Computed values

Formula	System	Functional	Remark	Segregation energy relative to the equivalent site in bulk CuAl₂ (negative if bound), most stable site [eV]
Zn substituting for Cu at the (211) twin boundary in θ-CuAl2	1.36 solute atoms per nm²	RPBE	not checked against measurements; may include another fault beside the boundary	-0.17